Calculated properties

Calculations on cyclo[C(CH2CH3)CH2CH2CH2CH2CH]* → cyclo[C(CH2CH3)CH2CH2CH2CHCH]* + H* on Ru(0001) with RPBE//rev-vdW-DF2 (remark: not checked against measurements) yield a reaction energy (each species adsorbed separately) of -0.37 eV.

Calculations on the reaction SiMe3(NMe2) → SiMe3* + NMe2* (SiMe3(NMe2) = (dimethylamino)trimethylsilane) on bare Cu(100) (1.01 nm² cell) with RPBE//r2SCAN+rVV10 (remark: not checked against measurements) yield a reaction energy (from the separated reactants to the adsorbed products) of 1.38 eV.

Calculations on the reaction MoCpN(CO)* → MoCp(CO)* + N* on Mo(110) with optB88-vdW//rev-vdW-DF2 (remark: this method puts whole depositions too far uphill; close to its periodic image, so may depend on the cell's size) yield a reaction energy (each species adsorbed separately) of 0.63 eV.

With r2SCAN+rVV10//rev-vdW-DF2, we obtain for CCHCCHC* → CCHC* + CHC* on Ni(111) (remark: not checked against measurements) a reaction energy (each species adsorbed separately) of 0.52 eV.

Calculations on the reaction CH3I* → CH3* + I* on Ru/Si-terminated CsCl-type RuSi(110) with RPBE//rev-vdW-DF2 (remark: not checked against measurements) yield a reaction energy (each species adsorbed separately) of -0.64 eV.

With rev-vdW-DF2//r2SCAN+rVV10, we obtain for the reaction [C2H5O]* + HfCp2Me2 → Me* + [C2H5O]Hf(C5H5)2Me (HfCp2Me2 = bis(cyclopentadienyl)dimethylhafnium) at a full inhibitor layer of ethanol (bound by EtOH → C2H5O* + ½ H2; 6.7 per nm²), less one molecule per cell, on clean W(110) (A = 1.48 nm² per cell) (remark: not checked against measurements; the reference layer relaxed to a lower form; the separated products may be too high) a reaction energy (from the separated reactants to the separated products) of 0.16 eV.

With optB88-vdW//rev-vdW-DF2, we obtain for the reaction CH3CCH* → CH3CC* + H* on Al-terminated γ-TiAl(110) (remark: not checked against measurements) a reaction energy (each species adsorbed separately) of -0.33 eV.

Calculations on the reaction Ti(CH3CH(CH2)CH3)Br3* → TiBr3* + CH3CH(CH2)CH3* on Al-terminated Al3Ti(110) with rev-vdW-DF2 (remark: this method puts whole depositions too far uphill; the program warned about an electronic state) yield a reaction energy (each species adsorbed separately) of 0.15 eV.

Calculations on the reaction SiH2OC(CH3)(CHC(CH3)(O))* → acac* + SiH2* on Si-terminated CoSi2(111) (acac: acetylacetonate) with optB88-vdW//rev-vdW-DF2 (remark: not checked against measurements) yield a reaction energy (each species adsorbed separately) of 0.21 eV.

With rev-vdW-DF2//r2SCAN+rVV10, we obtain for the reaction O-[C4H12NSi]* + HfCp(OMe)3 → O-Hf(C5H5)(OMe)2* + [C4H12NSi]OMe (HfCp(OMe)3 = (cyclopentadienyl)trimethoxohafnium) at a full inhibitor layer of bis(dimethylamino)dimethylsilane (bound by SiMe2(NMe2)2 + H* → SiC4H12N* + C2H7N; 2.1 per nm²), less one molecule per cell, on amorphous SiO2 film surface with an areal OH density of 4.1/nm² (A = 1.45 nm² per cell) (remark: not checked against measurements; one patch of a glass that a learned potential made; the reference layer relaxed to a lower form; the slab has a lower form) a reaction energy (from the separated reactants to the adsorbed products) of 0.10 eV and a reaction energy (from the separated reactants to the separated products) of 0.05 eV.

Calculations on the splitting of adsorbed Al(N(CH3)2)(CH3O) into surface-bound Al(N(CH3)2) and CH3O fragments on the aluminum-terminated (110) face of Al3Ta with rev-vdW-DF2 (remark: this method puts whole depositions too far uphill) yield a reaction energy (each species adsorbed separately) of 0.52 eV.

Calculations on the reaction [C4H9S]* + MoO2Cl2 → Cl* + [C4H9S]MoO2Cl at a full inhibitor layer of butanethiol (bound by BuSH + OH* → C4H9S* + H2O; 4.1 per nm²) on a-WO3 with 4.1 OH/nm² (W native oxide model) (A = 1.46 nm² per cell) with r2SCAN+rVV10 (remark: not checked against measurements; one patch of a glass that a learned potential made; the separated products may be too high) yield a reaction energy (from the separated reactants to the separated products) of 0.38 eV.